First-principles data

| crystal | functional | result |
|---|---|---|
| tantalum nitride (101̄1) [P6̄m2] grown on cadmium silicon arsenide (110) [I4̄2d] | r2SCAN+rVV10 | shortest distance across 2.52 Å; interface dipole -0.442 eV |
| iron carbide (010) [Pnma] grown on boron suboxide (101̄1) [R3̄m] | r2SCAN+rVV10 | shortest distance across 2.03 Å; interface dipole -0.532 eV |
| Fm-3m TiC(100) on P2/c GdTaO4(11-1) | r2SCAN+rVV10 | shortest distance across 2.02 Å; interface dipole 0.160 eV |
| titanium aluminum carbide 312 (0001) [P6₃/mmc] grown on indium antimonide (110) [F4̄3m], fit 3 | r2SCAN+rVV10 | shortest distance across 2.74 Å; interface dipole 0.643 eV |
| I41/a BaMoO4(112) on P-43m Cu3VS4(100) | r2SCAN+rVV10 | shortest distance across 1.96 Å |
| P63/mmc La(0001) on Fm-3m CaO(100) | r2SCAN+rVV10 | shortest distance across 2.59 Å; interface dipole 2.43 eV |
| HoRh(110) [Pm3̄m] grown on rubidium chloride (100) [Fm3̄m], fit 2 | r2SCAN+rVV10 | shortest distance across 2.84 Å; interface dipole 1.99 eV |
| Nb₃Au(100) [Pm3̄n] grown on bismuth oxide (010) [P2₁/c] | r2SCAN+rVV10 | shortest distance across 1.91 Å; interface dipole 1.03 eV |
| hafnium(101̄1) [P6₃/mmc] grown on Cu₂ZnSiTe₄(001) [I4̄2m], fit 2 | r2SCAN+rVV10 | shortest distance across 2.66 Å; interface dipole -0.470 eV |
| Ag₃Sn(001) [Pmmn] grown on magnesium tantalate (100) [P4₂/mnm] | r2SCAN+rVV10 | shortest distance across 2.28 Å; interface dipole -0.436 eV |
| gold(110) [Fm3̄m] grown on rubidium hexachlorostannate (110) [Fm3̄m] | r2SCAN+rVV10 | shortest distance across 2.63 Å; interface dipole 0.405 eV |
| Nb₆C₅(111̄) [C2/m] grown on BaPdS₂(110) [Cmcm] | r2SCAN+rVV10 | shortest distance across 2.47 Å; interface dipole 0.673 eV |